DFT results

ωB97M-V//r²SCAN+rVV10 gives the etch step (*O)Si(OH)3 + HCOOH(g) → *OH + Si(OCHO)(OH)3(g) (HCOOH breaking the last Si-O back bond; once the site has reacted with 1 H2O) on hydroxylated (0001) surface of α-quartz SiO2 with 9.7 geminal silanol groups nm⁻² (surface area of 1.44 nm² per cell) (remark: r2SCAN+rVV10 missed its lab check on barriers) an activation barrier relative to the adsorbed state of 2.09 eV, an E_TS relative to the separated reactants of 1.40 eV and a barrier for the reverse step, starting from the adsorbed products of 1.55 eV.